V_S + Cl near the interface of amorphous HfO2 on single-layer WS2, 1.5 Å into the monolayer WS2 from interface 1 by r²SCAN+rVV10 (remark: one site in one model; a metastable level in HSE06; includes a wider rearrangement of the stack; its depth differs with its charge; the same calculation in HSE06 missed its lab check) → CTL (0/-1) referenced to the VBM of single-layer WS2 0.85 eV